First-principles data

Compound & Symmetry & Theory & Interband ε2 (3 eV) & Interband ε2 (5 eV) \\
\hline
AuSn4As3 & R3m & r²SCAN+rVV10 & 12 & 8.8 \\